Calculated properties

Crystal, Space group, System, Method, Remark, Result
AlBN2, Cm, +1% biaxial strain in the (100) plane, r2SCAN+rVV10, -, energy relative to the unstrained structure 3.108 meV/atom; average of the two in-plane principal stresses (tension taken as positive) 5.886 GPa
CsRb2ReO4, I-4, biaxially strained by +0.8% in the (001) plane, r²SCAN, -, energy relative to the unstrained structure 0.462 meV/atom; average of the two in-plane principal stresses (tension taken as positive) 0.420 GPa
GaBP2, P3m1, -1% strain applied along the [1-100] axis, MS-PBEl, -, energy relative to the unstrained structure 1.166 meV/atom; uniaxial stress σ (positive in tension) -2.279 GPa
Hf3SSe2Te3, P3m1, -1.5% biaxial strain in the (0001) plane, rVV10, doubtful, energy relative to the unstrained structure 4.080 meV/atom
Ag2GaBO4, I-4, "+1.5% biaxial strain in the (001) plane, other dimensions held", PBEsol, -, energy relative to the unstrained structure 5.095 meV/atom; average of the two in-plane principal stresses (tension taken as positive) 4.712 GPa
Sn2Ge3S2Se3, R3m, -2.25% uniaxial strain along [0001], r2SCAN+rVV10, -, energy relative to the unstrained structure 0.913 meV/atom; uniaxial stress σ (positive in tension) -0.571 GPa
B3As2Sb, I-4m2, applied [001]–[110] shear of +2.25%, PBEsol, -, energy relative to the unstrained structure 3.008 meV/atom; shear stress 2.854 GPa
TiSiC2, R3m, +1% uniaxial strain along [0001], rSCAN, -, energy relative to the unstrained structure 1.215 meV/atom; uniaxial stress σ (positive in tension) 3.416 GPa